Simulation summary

Compound; Space group; Case; Method; Work function [eV]
YOs2Si2; I4/mmm; (001) surface; r2SCAN meta-GGA; 2.45
La5Hg2; C2/c; (011) surface; r2SCAN meta-GGA; 2.91
monoclinic W3Al8(10-1) surface; C2/m; -; r2SCAN meta-GGA; 3.91
tetragonal BaCdBi2(105) surface; I4/mmm; -; r2SCAN+rVV10; 3.54
ThCr2Si2-type LaCo2P2(103) surface; I4/mmm; -; r2SCAN meta-GGA; 3.68
ErFe6Ge6; P6/mmm; (11-20) surface; r2SCAN meta-GGA; 4.02
hexagonal AlZr4N3(10-12) surface; P6_3/mmc; -; r2SCAN meta-GGA; 3.05
tetragonal beryllium diphosphide (BeP2); I4_1/amd; (101) facet; r2SCAN+rVV10; 5.20
YPd4As2; P42/mnm; (211) surface; r2SCAN meta-GGA; 4.52
CaAuIn2; Cmcm; (112) surface; r2SCAN+rVV10; 3.91
monoclinic Ti8C2N3(001) surface; C2/m; -; r2SCAN meta-GGA; 4.76
hexagonal Ti5Sn3(10-12) surface; P6_3/mcm; -; r2SCAN meta-GGA; 4.28